formula & symmetry & system & functional & remark & S at carrier concentration 1e+18 cm⁻³ and T = 900 K [μV/K] & S at carrier concentration 1e+19 cm⁻³ and T = 900 K [μV/K] & S at carrier concentration 1e+20 cm⁻³ and T = 900 K [μV/K] & S at carrier concentration 1e+21 cm⁻³ and T = 900 K [μV/K] \\
\hline
Ca3Ge2P4 & P21/c & holes & r²SCAN + spin-orbit coupling & The undoped crystal's own electrons and holes change the coefficient by 10 μV/K or more up to 10¹⁸ per cm³ at 900 K, and the second set's often at heavier doping and lower temperature too. Those values hang on the gap, and on giving electrons and holes the same relaxation time. r2SCAN usually makes a gap too narrow. HSE06 gives these bands a gap of 1.37 eV & 498 & 398 & 212 & 91 \\
hexagonal zirconium monoxide & - & CB electrons & r²SCAN + spin-orbit coupling & The undoped crystal's own electrons and holes change the coefficient by 10 μV/K or more up to 10²⁰ per cm³ at 300 K, up to 10²⁰ at 600 K and up to 10²⁰ at 900 K, and the second set's often at heavier doping and lower temperature too. Those values, of which some even have their sign reversed, hang on the overlap, and on giving electrons and holes the same relaxation time. r2SCAN can close a real gap. HSE06 gives these bands no gap & 2 & -1 & -23 & -85 \\
potassium uranate & I4/mmm, tetragonal & hole-type charge carriers & HSE06 + spin-orbit coupling & - & 783 & 585 & 386 & 189 \\
NdZnSbO & P4/nmm, tetragonal & hole-type charge carriers & r²SCAN + spin-orbit coupling & The undoped crystal's own electrons and holes change the coefficient by 10 μV/K or more up to 10¹⁸ per cm³ at 300 K, up to 10¹⁹ at 600 K and up to 10²⁰ at 900 K, and the second set's often at heavier doping and lower temperature too. Those values, of which some even have their sign reversed, hang on the gap, and on giving electrons and holes the same relaxation time. r2SCAN usually makes a gap too narrow. In the DFT code and without spin-orbit coupling, HSE06 gives these bands a gap of 0.83 eV & -36 & 76 & 247 & 107 \\
LiAsSe$_2$ & Cc, monoclinic & CB electrons & HSE06 + spin-orbit coupling & - & -624 & -432 & -237 & -86 \\
BaSn & Cmcm, orthorhombic & hole-type charge carriers & HSE06 + spin-orbit coupling & - & -12 & -11 & -8 & 11 \\
Ga$_3$AlP$_4$ & I$\bar{4}$2m, tetragonal & CB electrons & r²SCAN + spin-orbit coupling & - & -678 & -480 & -287 & -126 \\
Ba$_2$SnSe$_2$S$_2$ & P2$_1$/m, monoclinic & hole-type charge carriers & r²SCAN + spin-orbit coupling & - & 640 & 442 & 248 & 84 \\
K$_5$AuP$_2$ & P6$_3$/mmc, hexagonal & hole-type charge carriers & HSE06 + spin-orbit coupling & - & 565 & 605 & 409 & 206 \\
calcium peroxide & C2/c, monoclinic & hole-type charge carriers & HSE06 + spin-orbit coupling & - & 858 & 660 & 461 & 265 \\
titanium niobium oxide & Cm, monoclinic & CB electrons & HSE06 + spin-orbit coupling & - & -661 & -462 & -266 & -93 \\
huntite-type YSc$_3$(BO$_3$)$_4$ & - & hole-type charge carriers & HSE06 + spin-orbit coupling & - & 811 & 613 & 415 & 220 \\
BiAlTeO$_6$ & P312, trigonal & hole-type charge carriers & HSE06 + spin-orbit coupling & - & 665 & 467 & 277 & 135 \\
silicon monotelluride & Cmc2$_1$, orthorhombic & hole-type charge carriers & HSE06 + spin-orbit coupling & - & 336 & 525 & 336 & 150 \\
scandium carbodiimide & C2/m, monoclinic & CB electrons & HSE06 + spin-orbit coupling & - & -688 & -490 & -292 & -100 \\
KDyS2 & R-3m & holes & HSE06 hybrid DFT & - & 712 & 514 & 319 & 148 \\